CuMnOSe (Pc)
functional: r2SCAN+rVV10
density ρ: 5.55 g/cm^3
energy relative to the most stable decomposition products: 63 meV per atom
atomization energy per atom: 4.35 eV/atom
Fermi-level density of states: 0.30 per eV per atom

LaCu5Si (C2/m, No. 12)
functional: DFT-r2SCAN
density ρ: 7.32 g/cm^3
energy relative to the most stable decomposition products: 31 meV per atom
atomization energy per atom: 4.27 eV/atom
Fermi-level density of states: 0.35 per eV per atom

ZnAuF3 (P2_1/m, No. 11)
functional: DFT-r2SCAN
density ρ: 7.65 g/cm^3
energy relative to the most stable decomposition products: 87 meV per atom
atomization energy per atom: 3.29 eV/atom

BaIr2O5 (P-1, No. 2)
functional: DFT-r2SCAN
density ρ: 8.16 g/cm^3
energy relative to the most stable decomposition products: 77 meV per atom
atomization energy per atom: 5.23 eV/atom

GaSiO2 (P1, No. 1)
functional: DFT-r2SCAN
density ρ: 3.46 g/cm^3
energy relative to the most stable decomposition products: 58 meV per atom
atomization energy per atom: 5.51 eV/atom
Fermi-level density of states: 0.07 per eV per atom

SnSb2O7 (Pnna, No. 52)
functional: r2SCAN+rVV10
density ρ: 6.77 g/cm^3
energy relative to the most stable decomposition products: 47 meV per atom
atomization energy per atom: 4.48 eV/atom

CaCuZnMnSe4 (R3m, No. 160)
functional: DFT-r2SCAN
density ρ: 4.97 g/cm^3
energy relative to the most stable decomposition products: 52 meV per atom
atomization energy per atom: 3.63 eV/atom
Fermi-level density of states: 0.39 per eV per atom

BiGa2O5 (P21/c)
functional: r2SCAN+rVV10
density ρ: 8.05 g/cm^3
energy relative to the most stable decomposition products: 44 meV per atom
atomization energy per atom: 4.60 eV/atom

Ga2HfO5 (Pnnm, No. 58)
functional: DFT-r2SCAN
density ρ: 6.08 g/cm^3
energy relative to the most stable decomposition products: 101 meV per atom
atomization energy per atom: 5.91 eV/atom

NaBF4 (P4/nmm)
functional: r2SCAN+rVV10
density ρ: 2.31 g/cm^3
atomization energy per atom: 4.94 eV/atom
expt.: NaBF4 (phase not stated): density 2.47 g/cm³ (298 K, orthorhombic crystals)

Cu2HgSn2O4 (P2/m, No. 10)
functional: r2SCAN+rVV10
density ρ: 6.50 g/cm^3
energy relative to the most stable decomposition products: 567 meV per atom
atomization energy per atom: 3.77 eV/atom
Fermi-level density of states: 0.25 per eV per atom

MnGaAlTe3Se (P1, No. 1)
functional: r2SCAN+rVV10
density ρ: 4.92 g/cm^3
energy relative to the most stable decomposition products: 25 meV per atom
atomization energy per atom: 3.50 eV/atom

Na7AgPd4Te7Se (Cm, No. 8)
functional: r2SCAN+rVV10
density ρ: 5.42 g/cm^3
atomization energy per atom: 3.17 eV/atom

C16TeS2 (P1, No. 1)
functional: r2SCAN+rVV10
density ρ: 2.62 g/cm^3
energy relative to the most stable decomposition products: 27 meV per atom
atomization energy per atom: 6.92 eV/atom

FeTe (Cmme, No. 67)
functional: r2SCAN+rVV10
density ρ: 6.06 g/cm^3
atomization energy per atom: 3.82 eV/atom
expt.: FeTe (P4/nmm): cohesive energy 650 kJ/mol (heats of formation); FeTe (tetragonal, P4/nmm): density 6.8 g/cm³ (298 K)

ZnInGeN3 (P2_1, No. 4)
functional: DFT-r2SCAN
density ρ: 6.44 g/cm^3
energy relative to the most stable decomposition products: 46 meV per atom
atomization energy per atom: 3.90 eV/atom

Ge3As6S (C2/m)
functional: r2SCAN+rVV10
density ρ: 4.86 g/cm^3
energy relative to the most stable decomposition products: 21 meV per atom
atomization energy per atom: 3.45 eV/atom

AlMoO3 (R-3, No. 148)
functional: DFT-r2SCAN
density ρ: 5.83 g/cm^3
energy relative to the most stable decomposition products: 54 meV per atom
atomization energy per atom: 6.10 eV/atom

AgMnSbO4F2 (P-1, No. 2)
functional: r2SCAN+U+rVV10
density ρ: 6.25 g/cm^3
energy relative to the most stable decomposition products: 10 meV per atom

NbAuSn2 (P2_1/m, No. 11)
functional: DFT-r2SCAN
density ρ: 9.97 g/cm^3
energy relative to the most stable decomposition products: 124 meV per atom
atomization energy per atom: 4.12 eV/atom
Fermi-level density of states: 0.48 per eV per atom

MnFe6Ni (P-6m2, No. 187)
functional: DFT-r2SCAN
density ρ: 7.71 g/cm^3
energy relative to the most stable decomposition products: 222 meV per atom
atomization energy per atom: 4.33 eV/atom
Fermi-level density of states: 0.62 per eV per atom

BiPtAlSe4 (Cm)
functional: r2SCAN+rVV10
density ρ: 7.05 g/cm^3
energy relative to the most stable decomposition products: 65 meV per atom
atomization energy per atom: 3.90 eV/atom

CrP2N5 (Imm2, No. 44)
functional: r2SCAN+rVV10
density ρ: 3.70 g/cm^3
energy relative to the most stable decomposition products: 343 meV per atom
atomization energy per atom: 4.56 eV/atom

ZnBeS2 (R3m, No. 160)
functional: DFT-r2SCAN
density ρ: 3.39 g/cm^3
energy relative to the most stable decomposition products: 51 meV per atom
atomization energy per atom: 3.85 eV/atom

Sr2AgF7 (P-1, No. 2)
functional: DFT-r2SCAN
density ρ: 4.82 g/cm^3
energy relative to the most stable decomposition products: 13 meV per atom
atomization energy per atom: 4.28 eV/atom

Fe2PdAl3 (Pmmm, No. 47)
functional: DFT-r2SCAN
density ρ: 6.33 g/cm^3
atomization energy per atom: 4.46 eV/atom
Fermi-level density of states: 0.308 per eV per atom

BePtSe3 (Pnma, No. 62)
functional: r2SCAN+rVV10
density ρ: 7.54 g/cm^3
energy relative to the most stable decomposition products: 39 meV per atom
atomization energy per atom: 4.23 eV/atom
Fermi-level density of states: 0.04 per eV per atom

Heusler Ni2ZrGa
functional: DFT-r2SCAN
density ρ: 8.30 g/cm^3
energy relative to the most stable decomposition products: 66 meV per atom
atomization energy per atom: 5.00 eV/atom
Fermi-level density of states: 0.80 per eV per atom

cubic NiO
functional: r2SCAN+rVV10
density ρ: 6.93 g/cm^3
atomization energy per atom: 5.08 eV/atom
expt.: density 6.85 g/cm³ (halite, calculated from molar volume), cohesive energy 219 kcal/mol

AsTeF (P2_1, No. 4)
functional: r2SCAN+rVV10
density ρ: 5.07 g/cm^3
energy relative to the most stable decomposition products: 31 meV per atom
atomization energy per atom: 3.14 eV/atom

Ir2AsO5 (Immm, No. 71)
functional: r2SCAN+rVV10
density ρ: 10.89 g/cm^3
energy relative to the most stable decomposition products: 314 meV per atom
atomization energy per atom: 4.80 eV/atom
Fermi-level density of states: 0.22 per eV per atom

Sb2TeS2 (R3m, No. 160)
functional: vdW-DF3-opt2
density ρ: 5.42 g/cm^3
energy relative to the most stable decomposition products: 24 meV per atom